First-principles data

## bare tungsten(110), reaction HfCp(NMe2)3 → C11H22HfN3* + H* (by C-H scission; HfCp(NMe2)3 = (cyclopentadienyl)tris(dimethylamido)hafnium) at a full inhibitor layer of butanoic acid (bound by nPrCOOH → C4H7O* + O* + ½ H2; 4.0 per nm²), 1.48 nm² cell, gas at 10 Pa
transition-state theory on r2SCAN+rVV10 results
remark: not checked against measurements; a product has no bond to the surface, and might desorb; with estimated vibrations
log10 of the reverse rate constant in s⁻¹ (250 °C): 9.1

## clean TiN (100) facet, reaction MoCl5 → MoCl4* + Cl* at a full inhibitor layer of butyltrihydroxysilane (bound by Si(nBu)(OH)3 → SiC4H11O3* + ½ H2; 5.6 per nm²), less one molecule per cell,, 1.78 nm² cell, gas at 10 Pa
transition-state theory on optB88-vdW//r2SCAN+rVV10 results
remark: not checked against measurements; a product has no bond to the surface, and might desorb; an unconfirmed saddle; with estimated vibrations
log10 of the reverse rate constant in s⁻¹ (400 °C): 4.1